Relaxed structures from a DFT study of Re on Si's site at the perfect screw dislocation in Si (Fd-3m)

They can include metastable forms and reference structures, such as a clean host or a free molecule. Learned potentials proposed many of the starting structures, and made any amorphous part.

The defect in the dipole's cell (ReSi575, net moment 1 μB), relaxed in r2SCAN:
576
Lattice="20.3435 -18.8596 1.9249 19.8426 18.8596 -1.9245 0 0 15.3992" pbc="T T T"
Si 28.89 9.814 -0.956
Si 13.285 8.966 -0.687
Si 26.655 9.074 -0.733
Si 13.28 6.61 -0.624
Si 15.504 9.773 -0.55
Si 24.412 13.009 -0.574
Si 17.763 5.877 -0.459
Si 24.438 5.927 -0.53
Si 19.973 9.04 -0.491
Si 22.194 9.845 -0.534
Si 15.504 12.131 -0.518
Si 22.188 12.204 -0.483
Si 19.981 6.684 -0.448
Si 17.722 12.934 -0.443
Si 17.791 3.523 -0.319
Si 17.701 15.289 -0.313
Si 19.912 16.107 -0.292
Si 13.57 -0.452 0.049
Si 15.735 0.365 -0.029
Si 39.063 0.39 0.007
Si 19.851 18.459 -0.047
Si 5.597 0.441 0.08
Si 28.784 0.533 0.287
Si 24.645 -3.501 0.398
Si 13.504 -2.811 0.359
Si 5.487 2.786 0.357
Si 34.524 3.469 0.389
Si 26.867 -2.695 0.541
Si 32.305 2.647 0.511
Si 11.319 -3.702 0.643
Si 7.719 3.509 0.608
Si 11.306 -6.021 0.718
Si 7.712 5.884 0.705
Si 29.144 -6.671 0.841
Si 30.014 6.67 0.846
Si 30.02 9.029 0.922
Si 9.054 -6.687 1.043
Si 9.927 9.017 0.974
Si 9.926 6.653 1.051
Si 31.359 -5.901 1.187
Si 27.751 3.685 1.246
Si 27.763 6.004 1.171
Si 12.163 9.761 1.194
Si 25.545 9.849 1.241
Si 31.352 -3.527 1.282
Si 14.41 5.845 1.348
Si 25.545 12.213 1.301
Si 6.763 -2.664 1.378
Si 12.204 2.678 1.35
Si 16.632 6.646 1.441
Si 23.323 6.708 1.406
Si 16.626 9.002 1.391
Si 23.317 9.065 1.374
Si 18.846 9.807 1.433
Si 14.38 12.913 1.395
Si 4.544 -3.487 1.5
Si 33.584 -2.803 1.531
Si 25.566 2.795 1.53
Si 14.425 3.487 1.493
Si 21.104 5.904 1.484
Si 18.838 12.163 1.476
Si 21.056 12.969 1.465
Si 10.286 -0.55 1.602
Si 18.916 2.736 1.639
Si 21.127 3.548 1.617
Si 21.028 15.323 1.604
Si 33.474 -0.458 1.809
Si 25.5 0.436 1.841
Si 23.335 -0.38 1.918
Si 2.197 0.42 1.902
Si 12.405 0.354 1.883
Si 18.988 0.386 1.905
Si 35.699 0.36 1.909
Si 16.782 -0.43 1.955
Si 6.676 -0.339 2.027
Si 19.16 -16.115 2.177
Si 21.371 -15.299 2.193
Si 21.279 -3.539 2.21
Si 16.831 -2.783 2.186
Si 21.359 -12.936 2.338
Si 19.088 -6.695 2.336
Si 14.619 -3.588 2.29
Si 23.489 -2.722 2.257
Si 35.656 2.704 2.263
Si 4.363 3.576 2.284
Si 16.875 -12.219 2.375
Si 23.576 -12.141 2.408
Si 16.854 -9.863 2.426
Si 23.594 -9.785 2.447
Si 19.086 -9.067 2.388
Si 14.63 -5.943 2.419
Si 21.305 -5.891 2.355
Si 14.654 -13.027 2.465
Si 25.794 -6.627 2.518
Si 10.154 -2.774 2.51
Si 12.411 -9.091 2.623
Si 25.808 -8.981 2.593
Si 12.416 -6.742 2.63
Si 28.041 -3.494 2.585
Si 31.153 3.48 2.556
Si 28.03 -5.862 2.705
Si 8.814 2.868 2.655
Si 31.15 5.845 2.696
Si 28.802 0.56 2.809
Si 8.711 0.562 2.93
Si 28.891 9.828 2.901
Si 7.934 -5.868 3.035
Si 11.059 5.85 3.045
Si 32.509 -6.748 3.11
Si 28.905 2.866 3.085
Si 26.661 9.073 3.145
Si 7.946 -3.498 3.153
Si 30.249 -2.771 3.228
Si 11.062 3.483 3.183
Si 13.284 6.636 3.232
Si 26.661 6.716 3.158
Si 13.278 8.998 3.169
Si 24.438 5.932 3.329
Si 15.505 9.781 3.301
Si 22.191 9.838 3.313
Si 15.497 12.137 3.332
Si 24.408 12.998 3.264
Si 34.712 -3.591 3.449
Si 17.757 5.869 3.388
Si 19.976 6.677 3.398
Si 19.97 9.034 3.356
Si 22.186 12.196 3.363
Si 17.716 12.941 3.409
Si 3.394 -2.717 3.481
Si 15.564 2.699 3.475
Si 17.78 3.513 3.526
Si 24.455 3.578 3.455
Si 17.693 15.297 3.541
Si 36.924 -2.785 3.552
Si 22.245 2.768 3.563
Si 19.904 16.108 3.563
Si 26.768 -0.341 3.713
Si 3.241 -0.375 3.818
Si 36.875 -0.431 3.783
Si 15.606 0.356 3.83
Si 22.291 0.418 3.832
Si 39.081 0.386 3.833
Si 19.831 18.458 3.828
Si 13.381 -0.459 3.931
Si 20.101 -0.401 3.859
Si 5.407 0.437 3.898
Si 32.498 0.356 3.857
Si 22.496 -16.088 4.097
Si 18.031 -15.343 4.136
Si 17.951 -3.566 4.126
Si 20.162 -2.753 4.105
Si 30.38 -0.548 4.137
Si 24.637 -3.487 4.244
Si 13.49 -2.804 4.208
Si 5.474 2.795 4.209
Si 18.006 -12.987 4.274
Si 24.691 -12.929 4.336
Si 20.227 -12.181 4.267
Si 20.237 -9.829 4.313
Si 22.454 -9.016 4.348
Si 15.753 -6.725 4.332
Si 22.44 -6.658 4.3
Si 17.97 -5.92 4.258
Si 34.519 3.487 4.25
Si 13.536 -12.243 4.435
Si 15.746 -9.081 4.37
Si 24.662 -5.849 4.397
Si 26.856 -2.666 4.363
Si 32.297 2.68 4.39
Si 26.914 -12.149 4.51
Si 13.53 -9.89 4.504
Si 26.925 -9.795 4.53
Si 11.258 -3.526 4.457
Si 7.659 3.685 4.495
Si 11.265 -5.901 4.554
Si 7.672 6.004 4.571
Si 29.15 -6.685 4.696
Si 30.017 6.651 4.688
Si 29.15 -9.043 4.774
Si 9.936 9.025 4.828
Si 30.016 9.015 4.766
Si 9.05 -6.668 4.902
Si 9.924 6.667 4.898
Si 31.401 -6.021 5.021
Si 27.802 5.884 5.035
Si 31.413 -3.702 5.095
Si 27.811 3.509 5.132
Si 12.163 9.777 5.073
Si 25.53 9.873 5.088
Si 6.773 -2.697 5.198
Si 12.214 2.649 5.228
Si 14.409 5.833 5.195
Si 16.626 9 5.24
Si 23.311 9.067 5.225
Si 25.53 12.226 5.154
Si 4.551 -3.504 5.335
Si 14.433 3.47 5.346
Si 21.096 5.907 5.333
Si 16.631 6.641 5.291
Si 23.314 6.71 5.257
Si 18.848 9.805 5.282
Si 18.842 12.163 5.322
Si 14.382 12.914 5.255
Si 21.062 12.971 5.312
Si 33.597 -2.812 5.38
Si 25.579 2.787 5.381
Si 21.039 15.328 5.449
Si 8.691 0.531 5.452
Si 18.907 2.737 5.485
Si 21.118 3.553 5.463
Si 33.663 -0.453 5.69
Si 6.572 -0.373 5.731
Si 18.968 0.385 5.731
Si 25.689 0.442 5.659
Si 16.778 -0.433 5.758
Si 23.464 -0.373 5.76
Si 2.196 0.414 5.803
Si 35.829 0.361 5.767
Si 12.301 0.324 5.877
Si 19.165 -16.124 6.022
Si 21.377 -15.314 6.045
Si 16.824 -2.784 6.027
Si 14.614 -3.594 6.135
Si 21.29 -3.53 6.063
Si 23.506 -2.715 6.115
Si 35.675 2.702 6.105
Si 4.358 3.574 6.139
Si 21.354 -12.958 6.179
Si 16.883 -12.212 6.224
Si 19.101 -9.049 6.233
Si 19.094 -6.693 6.19
Si 21.314 -5.886 6.201
Si 14.661 -13.015 6.323
Si 23.573 -12.153 6.257
Si 16.878 -9.854 6.274
Si 23.568 -9.797 6.29
Si 14.63 -5.949 6.261
Si 12.402 -9.09 6.447
Si 25.796 -9.016 6.425
Si 12.407 -6.733 6.432
Si 25.787 -6.653 6.36
Si 28.009 -3.501 6.407
Si 8.823 2.754 6.361
Si 31.123 3.481 6.435
Si 28.012 -5.867 6.547
Si 10.163 -2.883 6.504
Si 31.135 5.851 6.554
Si 30.36 -0.579 6.658
Si 28.887 9.814 6.745
Si 10.267 -0.578 6.78
Si 7.917 -5.862 6.894
Si 30.257 -2.885 6.935
Si 11.043 5.846 6.888
Si 32.504 -6.727 7.009
Si 7.916 -3.497 7.033
Si 11.03 3.478 7.005
Si 26.651 6.725 6.959
Si 13.285 8.965 7.014
Si 26.653 9.074 6.967
Si 28.915 2.756 7.078
Si 13.28 6.61 7.076
Si 24.411 13.009 7.126
Si 17.763 5.877 7.241
Si 24.437 5.927 7.17
Si 19.973 9.04 7.209
Si 15.504 9.772 7.151
Si 22.194 9.845 7.166
Si 15.503 12.13 7.182
Si 22.188 12.204 7.217
Si 34.709 -3.592 7.305
Si 3.415 -2.724 7.322
Si 15.581 2.708 7.333
Si 24.45 3.572 7.299
Si 19.981 6.684 7.251
Si 17.722 12.933 7.257
Si 36.919 -2.783 7.413
Si 22.238 2.767 7.403
Si 17.791 3.523 7.38
Si 17.701 15.288 7.387
Si 19.912 16.103 7.408
Si 32.394 0.322 7.562
Si 22.288 0.414 7.635
Si 13.57 -0.452 7.748
Si 3.374 -0.382 7.674
Si 20.081 -0.403 7.685
Si 26.665 -0.371 7.707
Si 36.872 -0.434 7.681
Si 15.734 0.366 7.671
Si 39.062 0.385 7.707
Si 19.851 18.455 7.653
Si 5.597 0.44 7.778
Si 20.154 -2.753 7.95
Si 22.49 -16.093 7.958
Si 18.042 -15.339 7.982
Si 17.943 -3.565 7.973
Si 28.784 0.532 7.987
Si 18.014 -12.985 8.122
Si 20.232 -12.181 8.112
Si 22.438 -6.663 8.15
Si 17.966 -5.923 8.106
Si 24.645 -3.504 8.097
Si 13.503 -2.811 8.059
Si 5.487 2.784 8.056
Si 34.525 3.47 8.088
Si 24.689 -12.929 8.195
Si 20.226 -9.826 8.156
Si 15.753 -9.082 8.215
Si 22.446 -9.02 8.199
Si 15.746 -6.725 8.183
Si 24.66 -5.863 8.244
Si 26.866 -2.696 8.24
Si 32.307 2.647 8.21
Si 13.525 -12.231 8.287
Si 13.524 -9.866 8.348
Si 11.318 -3.702 8.343
Si 7.718 3.508 8.307
Si 26.905 -12.129 8.406
Si 26.91 -9.779 8.4
Si 11.305 -6.021 8.418
Si 7.711 5.883 8.403
Si 29.144 -6.671 8.541
Si 30.013 6.67 8.545
Si 29.146 -9.035 8.62
Si 30.02 9.028 8.62
Si 9.054 -6.686 8.743
Si 9.924 9.016 8.674
Si 9.926 6.652 8.751
Si 31.359 -5.902 8.887
Si 27.75 3.685 8.946
Si 27.762 6.004 8.871
Si 12.16 9.76 8.895
Si 25.545 9.849 8.941
Si 31.352 -3.527 8.982
Si 12.204 2.678 9.05
Si 14.41 5.846 9.048
Si 25.544 12.214 9.001
Si 6.763 -2.665 9.078
Si 16.632 6.646 9.141
Si 23.323 6.708 9.106
Si 16.626 9.002 9.092
Si 23.317 9.065 9.074
Si 18.847 9.807 9.134
Si 14.379 12.912 9.095
Si 4.544 -3.488 9.199
Si 33.583 -2.803 9.231
Si 25.565 2.794 9.23
Si 14.425 3.488 9.193
Si 21.104 5.904 9.183
Si 18.838 12.162 9.176
Si 21.056 12.968 9.165
Si 10.286 -0.549 9.302
Si 18.915 2.737 9.339
Si 21.127 3.548 9.316
Si 21.028 15.322 9.305
Si 33.473 -0.459 9.509
Si 25.499 0.435 9.54
Si 23.335 -0.382 9.618
Si 2.2 0.407 9.599
Si 12.405 0.354 9.582
Si 18.988 0.387 9.604
Si 35.698 0.359 9.608
Si 16.781 -0.429 9.653
Si 6.676 -0.339 9.726
Si 19.158 -16.122 9.877
Si 21.37 -15.308 9.897
Si 21.278 -3.54 9.909
Si 16.83 -2.781 9.883
Si 21.348 -12.953 10.031
Si 19.088 -6.702 10.04
Si 21.306 -5.894 10.05
Si 14.619 -3.588 9.989
Si 23.488 -2.724 9.956
Si 35.655 2.702 9.963
Si 4.362 3.572 9.981
Si 16.881 -12.222 10.072
Si 23.565 -12.148 10.109
Si 16.874 -9.863 10.125
Si 23.566 -9.79 10.141
Si 19.095 -9.059 10.081
Si 14.631 -5.944 10.118
Si 14.657 -13.026 10.162
Si 25.79 -6.628 10.216
Si 10.154 -2.773 10.21
Si 12.412 -9.09 10.32
Si 25.786 -8.984 10.28
Si 12.416 -6.742 10.329
Si 28.04 -3.496 10.285
Si 31.153 3.48 10.255
Si 28.027 -5.864 10.404
Si 8.814 2.868 10.354
Si 31.15 5.846 10.394
Si 28.802 0.56 10.508
Si 8.71 0.562 10.63
Si 28.892 9.828 10.6
Si 7.934 -5.867 10.735
Si 11.059 5.85 10.744
Si 32.507 -6.748 10.81
Si 28.905 2.866 10.784
Si 26.662 9.073 10.845
Si 7.946 -3.498 10.853
Si 30.247 -2.772 10.928
Si 11.062 3.483 10.883
Si 13.284 6.635 10.932
Si 26.661 6.716 10.857
Si 13.278 8.998 10.869
Si 24.438 5.932 11.029
Si 15.504 9.781 11
Si 22.192 9.838 11.014
Si 15.497 12.137 11.032
Si 24.408 12.998 10.965
Si 34.711 -3.592 11.149
Si 17.757 5.869 11.088
Si 19.977 6.677 11.098
Si 19.97 9.034 11.056
Si 22.187 12.196 11.063
Si 17.716 12.941 11.109
Si 3.395 -2.719 11.182
Si 15.564 2.699 11.174
Si 17.78 3.513 11.226
Si 24.455 3.578 11.154
Si 17.693 15.297 11.241
Si 36.924 -2.787 11.252
Si 22.245 2.768 11.263
Si 19.904 16.108 11.263
Si 26.768 -0.341 11.412
Si 3.242 -0.379 11.519
Si 36.873 -0.433 11.482
Si 15.606 0.357 11.528
Si 22.291 0.418 11.531
Si 39.081 0.382 11.532
Si 19.831 18.459 11.528
Si 13.381 -0.459 11.63
Si 20.101 -0.401 11.558
Si 5.407 0.436 11.598
Si 32.497 0.355 11.556
Si 22.5 -16.106 11.789
Si 18.031 -15.347 11.836
Si 17.95 -3.563 11.823
Si 20.162 -2.752 11.803
Si 30.379 -0.55 11.837
Si 24.636 -3.488 11.943
Si 13.49 -2.803 11.907
Si 5.473 2.795 11.908
Si 34.517 3.486 11.949
Si 18.007 -12.99 11.975
Si 24.687 -12.934 12.035
Si 20.23 -12.19 11.968
Si 20.233 -9.835 12.003
Si 15.753 -6.726 12.031
Si 22.436 -6.658 12
Si 17.967 -5.917 11.952
Si 13.537 -12.243 12.133
Si 15.751 -9.082 12.061
Si 22.445 -9.016 12.05
Si 24.659 -5.851 12.097
Si 26.855 -2.667 12.062
Si 32.296 2.679 12.089
Si 26.91 -12.152 12.207
Si 13.534 -9.89 12.199
Si 26.907 -9.797 12.223
Si 11.258 -3.526 12.157
Si 7.658 3.685 12.194
Si 11.265 -5.901 12.254
Si 7.671 6.004 12.269
Si 29.145 -6.686 12.395
Si 30.018 6.651 12.387
Si 29.137 -9.044 12.47
Si 9.931 9.025 12.525
Si 30.018 9.014 12.464
Si 9.05 -6.668 12.601
Si 9.923 6.667 12.596
Si 31.398 -6.022 12.721
Si 27.803 5.884 12.735
Si 31.411 -3.703 12.795
Si 27.811 3.51 12.831
Si 12.16 9.777 12.771
Si 25.53 9.872 12.788
Si 6.773 -2.697 12.898
Si 12.214 2.649 12.927
Si 14.409 5.832 12.895
Si 16.627 9 12.939
Si 23.312 9.067 12.925
Si 25.53 12.226 12.854
Si 4.551 -3.504 13.037
Si 14.434 3.47 13.046
Si 21.096 5.907 13.032
Si 16.632 6.641 12.99
Si 23.314 6.71 12.957
Si 18.849 9.806 12.981
Si 18.842 12.163 13.022
Si 14.382 12.914 12.954
Si 21.063 12.972 13.012
Si 33.596 -2.813 13.079
Si 25.579 2.787 13.081
Si 21.039 15.329 13.15
Si 8.691 0.532 13.151
Si 18.907 2.737 13.185
Si 21.118 3.552 13.163
Si 33.662 -0.454 13.389
Si 6.572 -0.372 13.431
Si 18.968 0.385 13.43
Si 25.689 0.443 13.358
Si 16.778 -0.433 13.457
Si 23.464 -0.372 13.46
Si 2.196 0.413 13.504
Si 35.828 0.36 13.466
Si 12.301 0.323 13.576
Si 19.166 -16.128 13.72
Si 21.384 -15.335 13.732
Si 16.824 -2.783 13.725
Si 14.614 -3.594 13.833
Si 21.289 -3.528 13.761
Si 23.505 -2.714 13.814
Si 35.672 2.7 13.804
Si 4.359 3.574 13.839
Si 21.358 -12.985 13.872
Si 16.878 -12.211 13.918
Si 19.107 -9.042 13.928
Si 19.089 -6.678 13.891
Si 21.311 -5.883 13.899
Si 14.659 -13.016 14.022
Si 23.57 -12.164 13.958
Si 16.872 -9.856 13.976
Si 23.557 -9.811 13.984
Si 14.63 -5.948 13.96
Si 12.405 -9.09 14.143
Si 25.788 -9.019 14.129
Si 12.407 -6.733 14.131
Si 25.782 -6.656 14.061
Si 28.007 -3.503 14.107
Si 8.822 2.754 14.061
Si 31.123 3.482 14.134
Si 28.008 -5.87 14.248
Si 10.164 -2.883 14.203
Si 31.135 5.851 14.253
Si 30.359 -0.58 14.358
Si 10.267 -0.578 14.48
Si 7.917 -5.863 14.594
Si 30.255 -2.887 14.634
Si 11.043 5.846 14.587
Si 32.503 -6.727 14.708
Si 7.916 -3.497 14.732
Si 11.03 3.478 14.705
Si 26.652 6.725 14.659
Si 28.915 2.757 14.778
Si 34.709 -3.591 15.004
Si 3.414 -2.72 15.023
Si 15.581 2.707 15.033
Si 24.45 3.572 14.999
Si 36.919 -2.782 15.113
Si 22.238 2.767 15.103
Si 32.393 0.321 15.261
Si 22.288 0.414 15.334
Si 3.372 -0.377 15.377
Si 20.081 -0.404 15.384
Si 26.665 -0.37 15.406
Si 36.874 -0.431 15.381
Si 20.154 -2.754 15.65
Si 22.491 -16.093 15.656
Si 18.039 -15.343 15.678
Si 17.942 -3.563 15.671
Si 17.991 -12.985 15.821
Si 20.221 -12.196 15.799
Si 17.962 -5.918 15.808
Si 24.691 -12.931 15.894
Re 20.231 -9.833 15.859
Si 15.747 -9.08 15.912
Si 22.453 -9.008 15.912
Si 15.744 -6.724 15.883
Si 22.432 -6.645 15.85
Si 24.663 -5.86 15.947
Si 13.525 -12.23 15.987
Si 13.521 -9.866 16.049
Si 26.906 -12.13 16.106
Si 26.911 -9.779 16.101
Si 29.146 -9.034 16.32
